Calculations on NdNi5Sn in #194 with r²SCAN (remark: 4f levels left out) yield a calculated bandgap of 0.00 eV.